Simulation summary

aqueous-phase hydrolysis of the Ge-Si linkage by water in the GeH3-SiH3 cluster representing SiGe, direct pathway with no adduct intermediate, in pure water, 3 extra water molecules treated explicitly
functional: ωB97M-V/C-PCM//B3LYP-D4
remark: this method missed its lab check; ωB97M-V's barriers for Ge and SiGe are far above those from measured etch rates
overall free-energy barrier ΔG‡ (25 °C, largest climb from the reactants or any earlier minimum): 210.5 kJ mol⁻¹
log10(k_Eyring/s⁻¹) per bond at 25 °C in pure water: -24.1